Compound & Symmetry & Case & Method & Result \\
\hline
trigonal ordered Sb$_{2}$S$_{1.5}$SeTe$_{0.5}$ & P3m1, #156 & under uniaxial strain of +1.5% in the [1-100] direction & HSE06+D3 & lattice constant a 4.014 Å; lattice constant c 19.60 Å; density 5.330 g/cm³; mean distance to the nearest neighbour 2.755 Å; shortest distance from S to its first shell of neighbours 2.620 Å; longest distance from S to its first shell of neighbours 2.931 Å \\
monoclinic MnCu$_{2}$SiS$_{3}$Se & Cm, #8 & at a pressure of 5 GPa & PBEsol+DMFT & calculated band gap 2.27 eV \\
TaAg3Al2 & P63/mmc & - & DFT (PBEsol) & volume 16.4 Å³ per atom \\
monoclinic CuGeSiP$_{3}$ & Cm, #8 & -0.75% equibiaxial strain in (100) & HSE06 hybrid DFT & calculated band gap 0.00 eV \\
orthorhombic GaAl$_{2}$PAs$_{2}$ & Imm2, #44 & +2.25% [100]/[001] shear strain & rev-vdW-DF2 & calculated band gap 1.39 eV \\
monoclinic Ga$_{3}$BN$_{3}$P & Cm, #8 & - & mBEEF & volume 11.8 Å³ per atom \\
elpasolite InKCs$_{2}$F$_{6}$ & - & - & DFT (PBEsol) & volume 19.6 Å³ per atom \\
tetragonal VNbCu$_{6}$Te$_{8}$ & P-4m2, #115 & - & r2SCAN meta-GGA & mean electron mass 1.28 electron masses \\